DFT results

Compound; Space group; Theory; Magnetization M [Bohr magnetons per atom]
La5PdSe4; I4/mmm; r²SCAN+rVV10; 0.00
Cu2(PO4)F; C2/c, monoclinic; r²SCAN+U; 0.00
MnCoAl2; P4/mmm, tetragonal; r2SCAN; 0.63
BaCd(CO3)2; R-3, rhombohedral; r2SCAN; 0.00